Simulation summary

Task: estimate the r2SCAN+rVV10 result for the band of the Si-O stretch of OH bonded to Si (mixed with the bend of OH bonded to Si; motion of the slab's own bonds; 9 modes per cell) at the reacting site before the step O-H* + Si(nPr)(OMe)3 → O-Si(nPr)(OMe)2* + MeOH on α-cristobalite SiO₂(101) surface with 4.9 single silanol groups per nm² (cell covering 1.6 square nanometres).
Answer: average interatomic distance in the bonds that stretch 1.630 Å, Cartesian IFC between the bonded atoms in the bond direction 26.3 eV/Å² and proportion of the band due to the named motion 54 %

Q: What does ωB97M-V//ωB97X-D3(BJ) give for the gas-phase exchange SiH(N(CH₃)₂)3 + Zn(C₂H₅)₂ = Si(CH₂CH₃)(N(CH₃)₂)3 + ZnH(C₂H₅) (remark: not checked against measurements)?
A: The ΔH_rxn at 298 K is -32.1 kJ mol⁻¹, the Gibbs free energy of reaction at 100 °C and 1 bar is -25.9 kJ mol⁻¹, the Gibbs free energy of reaction at 200 °C and 1 bar is -25.1 kJ mol⁻¹, the Gibbs free energy of reaction at 300 °C and 1 bar is -24.5 kJ mol⁻¹ and the Gibbs free energy of reaction at 400 °C and 1 bar is -24.1 kJ mol⁻¹.